Within DD-PBE0 on HSE06 geometries, a Pd-for-Si substitution (Pd$_{\mathrm{Si}}$) in 4H-SiC (P6$_3$mc, #186) (4H polytype, charge +1, spin 1/2, on the hexagonal site of Si, about C3v symmetry, nucleus: C with 4 Si at 1.88 to 1.89 Å, 6.36 Å from the atom with the most spin, mean of 3 alike) is found to have an isotropic HFCC for ¹³C of 7.92 MHz, an anisotropic ¹³C HFC A$_{aniso}$ (A∥ = A$_{iso}$ + 2A_aniso) of 1.34 MHz and an integrated spin magnetization in the atom's Voronoi volume of 0.013 electrons.